{"formula": "cubic metallic rhodium", "sg": "#225", "case": "freestanding 2.28 nm thick membrane with (100) surface orientation, made, 12 atomic layers, 300 K, current along [011]", "xc": "PBEsol on rescaled r2SCAN geometries", "remark": "not checked against measurements", "ballistic conductance per unit width for a Fermi level shift of -0.2 eV [G₀/nm]": 52.1, "ballistic conductance per unit width for a Fermi level shift of -0.1 eV [G₀/nm]": 52.9, "ballistic conductance per unit width for a Fermi level shift of +0.1 eV [G₀/nm]": 53.3, "ballistic conductance per unit width for a Fermi level shift of +0.2 eV [G₀/nm]": 54.2}
{"formula": "hexagonal molybdenum monophosphide", "sg": "#187", "case": "freestanding 3.02 nm thick membrane with (0001) surface orientation, made, 19 atomic layers, both faces Mo-terminated, 300 K, current along [1-100]", "xc": "RPBE on rescaled r2SCAN geometries", "remark": "not checked against measurements", "ballistic conductance per unit width for a Fermi level shift of -0.2 eV [G₀/nm]": 23.1, "ballistic conductance per unit width for a Fermi level shift of -0.1 eV [G₀/nm]": 24.0, "ballistic conductance per unit width for a Fermi level shift of +0.1 eV [G₀/nm]": 21.1, "ballistic conductance per unit width for a Fermi level shift of +0.2 eV [G₀/nm]": 20.7}